Calculated properties

GaAg$_{2}$Ti (space group P6$_{3}$/mmc, hexagonal) was studied in DFT-PBEsol, where its bulk modulus equals 123 GPa.
TiSeTe (space group F-43m) was studied in DFT (LDA), where its density of states within about 0.4 eV of the Fermi level equals 0.520 states/eV per atom.
AlAuS$_{2}$ (space group Pccm, orthorhombic) was studied in HSE06+D3, where its volume equals 22.7 Å³ per atom.
Within PET-OMAD-S (machine-learned potential), Sn$_{2}$In$_{2}$Cu (space group Fmm2, orthorhombic) is found to have a volume of 22.5 Å³ per atom.
ScTeH (space group P$\bar{6}$m2, hexagonal) was studied in DFT-PBEsol (remark: doubtful), where its mean electron effective mass equals 0.30 electron masses.
YGe$_{2}$TaO$_{8}$ (space group I$\bar{4}$m2, tetragonal) was studied in DFT-PBEsol, where its volume equals 11.8 Å³ per atom.
W$_{3}$RuO$_{8}$ (space group Immm, orthorhombic) was studied in r2SCAN+D3(BJ), where its density of states within about 0.4 eV of the Fermi level equals 0.405 states/eV per atom.
Within rev-vdW-DF2, SnFeAg$_{2}$S$_{4}$ (space group Fmm2, orthorhombic) (remark: doubtful: so small a gap may close between the k-points) is found to have a calculated band gap of 0.04 eV.
CdZn4SSe4 (space group R3m) was studied in vdW-DF3-opt1, where its hole mass (harmonic mean over directions) equals 0.286 m_e.
Hg$_{5}$Cd$_{3}$S$_{6}$Se$_{2}$ (space group P3m1, trigonal) was studied in DFT (r2SCAN), where its lowest optical phonon at the zone centre (negative if imaginary) equals 13.61 cm⁻¹.
Within r2SCAN+D3(BJ), YZnNS (space group R-3m) is found to have a mean electron effective mass of 0.25 electron masses.
InGa2As2Sb (space group Cm) was studied in AM05 (remark: doubtful: it includes the strain energy of another functional's geometry), where its formation energy equals -0.17 eV per atom.